Calculated properties

We ran AM05 on rhombohedral ordered NiSi₀.₂₅Ge₀.₇₅ (R3) and found that its density of states at the Fermi level is 0.318 states/eV per atom.